Compound	Symmetry	Method	Result
Ba2PN3	Cmcm	DFT-r2SCAN	crystal density 5.58 g/cm³; E_hull (compound itself excluded from the hull) 99 meV atom⁻¹; cohesive energy (E_coh) 4.65 eV atom⁻¹
NiTe3	P-3m1	r²SCAN+rVV10	crystal density 7.41 g/cm³; cohesive energy (E_coh) 3.21 eV atom⁻¹; DOS at the Fermi level 0.431 per eV per atom
CsPt3Ga4	P4/mmm	r²SCAN+rVV10	crystal density 9.33 g/cm³; E_hull (compound itself excluded from the hull) 120 meV atom⁻¹; cohesive energy (E_coh) 4.37 eV atom⁻¹; DOS at the Fermi level 0.36 per eV per atom
Ir2 Si2 Sr1	No. 139	DFT-r2SCAN	crystal density 9.84 g/cm³; E_hull (compound itself excluded from the hull) -122 meV atom⁻¹; cohesive energy (E_coh) 6.03 eV atom⁻¹; DOS at the Fermi level 0.24 per eV per atom
Cr5 Mo1 O24 Sc4	No. 35	r²SCAN+rVV10	crystal density 3.35 g/cm³; cohesive energy (E_coh) 5.66 eV atom⁻¹
Bi2 O9 W2	No. 36	DFT-r2SCAN	crystal density 8.72 g/cm³; cohesive energy (E_coh) 5.53 eV atom⁻¹
Ag3 Hg2 Sc1	No. 189	DFT-r2SCAN	crystal density 11.14 g/cm³; cohesive energy (E_coh) 2.43 eV atom⁻¹; DOS at the Fermi level 0.341 per eV per atom
K1 N8 Ti6	No. 11	DFT-PBEsol	crystal density 4.10 g/cm³; E_hull (compound itself excluded from the hull) 60 meV atom⁻¹; DOS at the Fermi level 0.25 per eV per atom
Al1 Li1 Sb2 Se2 Sr3	No. 160	r²SCAN+rVV10	crystal density 4.46 g/cm³; E_hull (compound itself excluded from the hull) 39 meV atom⁻¹; cohesive energy (E_coh) 3.94 eV atom⁻¹
Al2 Ni1 Sc1	No. 63	r²SCAN+rVV10	crystal density 4.18 g/cm³; E_hull (compound itself excluded from the hull) -50 meV atom⁻¹; cohesive energy (E_coh) 4.83 eV atom⁻¹; DOS at the Fermi level 0.40 per eV per atom
Ga1 La2 O6 Sc1	No. 14	DFT-r2SCAN	crystal density 6.46 g/cm³; E_hull (compound itself excluded from the hull) 9 meV atom⁻¹; cohesive energy (E_coh) 6.57 eV atom⁻¹
CaY4Sb4Te	P63mc	DFT-r2SCAN	crystal density 5.47 g/cm³; E_hull (compound itself excluded from the hull) 47 meV atom⁻¹; cohesive energy (E_coh) 4.56 eV atom⁻¹; DOS at the Fermi level 0.15 per eV per atom
Li6Pb2O7	P-1	DFT-r2SCAN	crystal density 5.53 g/cm³; E_hull (compound itself excluded from the hull) 16 meV atom⁻¹; cohesive energy (E_coh) 3.99 eV atom⁻¹
B8 Hg9 Pr4 Rh12 Ru3	No. 189	DFT-r2SCAN	crystal density 11.30 g/cm³; E_hull (compound itself excluded from the hull) 29 meV atom⁻¹; DOS at the Fermi level 0.40 per eV per atom
B4 C2 Ti3	No. 166	DFT-r2SCAN	crystal density 4.34 g/cm³; cohesive energy (E_coh) 6.69 eV atom⁻¹; DOS at the Fermi level 0.143 per eV per atom
Al1 K1 P4 Si2	No. 119	DFT-r2SCAN	crystal density 2.42 g/cm³; cohesive energy (E_coh) 3.80 eV atom⁻¹; DOS at the Fermi level 0.213 per eV per atom